Pt₃S₂Se₂Te₂ (space group No. 156); DFT-r2SCAN; density of states N(E) averaged over approximately EF ± 0.4 eV: 0.306 states/eV per atom
Ba₃FeSn₂O₉ (space group No. 164), Sr atom occupying a Ba lattice site (Sr_Ba) (site 2 of 2), 1/9 substitution; r2SCAN+rVV10; density of states N(E) averaged over approximately EF ± 0.4 eV: 0.100 states/eV per atom; spin polarization around the Fermi energy: 92.44 %; net spin magnetic moment per cell: 12 Bohr magnetons; largest atomic spin magnetic moment: 3.450 Bohr magnetons
Ta₁₄WMo (space group No. 123), neutral Ta vacancy (V_Ta) (site 1 of 5), 32 atoms per supercell; vdW-DF; density of states N(E) averaged over approximately EF ± 0.4 eV: 1.155 states/eV per atom
Ru₂Co₃ (space group No. 156), Pd atom occupying a Co lattice site (Pd_Co) (site 4 of 6), 5.56% Pd substitution; DFT-r2SCAN; density of states N(E) averaged over approximately EF ± 0.4 eV: 0.904 states/eV per atom; spin polarization around the Fermi energy: -32.94 %; net spin magnetic moment per cell: 30.23 Bohr magnetons; largest atomic spin magnetic moment: 1.984 Bohr magnetons
Rh3Bi2Se2 (space group C2/m), P substituting for Se, 12.5% P; DFT-HSE06 (remark: doubtful: this method may have relaxed the cell to another structure than the given one); density of states N(E) averaged over approximately EF ± 0.4 eV: 0.287 states/eV per atom
Fe₅Pt₄Pd (space group No. 10); DFT-HSE06; density of states N(E) averaged over approximately EF ± 0.4 eV: 0.222 states/eV per atom; spin polarization around the Fermi energy: -33.71 %; largest atomic spin magnetic moment: 3.661 Bohr magnetons
Nb₂CrMn (space group No. 123), neutral Cr antisite on the Nb site (Cr_Nb), 32 atoms per supercell; DFT-PBEsol; density of states N(E) averaged over approximately EF ± 0.4 eV: 0.719 states/eV per atom
Zr2PbO2 (space group I4/mmm); DFT-HSE06; density of states N(E) averaged over approximately EF ± 0.4 eV: 0.360 states/eV per atom
NpNi₂ (space group No. 12), La atom occupying a Np lattice site (La_Np), 1/12 substitution; DFT-r2SCAN; density of states N(E) averaged over approximately EF ± 0.4 eV: 0.866 states/eV per atom; spin polarization around the Fermi energy: 1.62 %; net spin magnetic moment per cell: 3.61 Bohr magnetons; largest atomic spin magnetic moment: 3.613 Bohr magnetons
TaW₃ (space group No. 123); DFT-PBEsol; density of states N(E) averaged over approximately EF ± 0.4 eV: 0.399 states/eV per atom
Al2AsSb (space group R-3m), Bi substituting for Sb, 1 in 13; DFT-PBEsol; density of states N(E) averaged over approximately EF ± 0.4 eV: 0.348 states/eV per atom
Sr2MgZn (space group P4/mmm); DFT (LDA); density of states N(E) averaged over approximately EF ± 0.4 eV: 0.804 states/eV per atom
Nb₂NiSi₂ (space group No. 71), neutral Ni antisite on the Nb site (Ni_Nb), 35 atoms per supercell; r2SCAN+rVV10; density of states N(E) averaged over approximately EF ± 0.4 eV: 0.387 states/eV per atom
Pd4In3 (space group R-3), Pb substituting for In, 1 in 12; DFT-PBEsol; density of states N(E) averaged over approximately EF ± 0.4 eV: 0.356 states/eV per atom
Ti2V3Si4 (space group P21/c); DFT-HSE06; density of states N(E) averaged over approximately EF ± 0.4 eV: 0.360 states/eV per atom
La₂MnPt₉ (space group No. 123); TM; density of states N(E) averaged over approximately EF ± 0.4 eV: 0.683 states/eV per atom; spin polarization around the Fermi energy: 9.71 %; largest atomic spin magnetic moment: 3.910 Bohr magnetons